DFT results

Compound; Case; Method; Remark; Result
Cu substituting for Si at the coincidence interface of B20 CoSi(001) with O-terminated α-quartz SiO2(0001); substituting for Si 1.0 Å from the interface plane, one solute atom per 1.54 nm², matched at 8:7 surface cells, rotated by 0°, SiO2 strained by 2.9% and 1.8%; r²SCAN; "not checked against measurements; an idealized interface, with no sites tried inside the SiO2; the partner has distorted; r2SCAN probably overstates its magnetism; the host has moments that may be an artifact; the interface was relaxed in a higher electronic state"; solute binding energy relative to a substitutional site in bulk CoSi, negative if bound -0.36 eV
tin-doped ZrO2 in the polar Pca2_1 phase, Sn on 6.25% of cation sites; polar-phase (111) in-plane lattice, ε∥ = 0%, this phase in its lowest-energy epitaxial orientation, single quasirandom Zr30Sn2O64 supercell; r²SCAN; not checked against measurements; "shortest pseudocubic lattice parameter 5.064 Å; intermediate edge length of the pseudocubic cell 5.095 Å; longest edge of the pseudocubic cell 5.300 Å"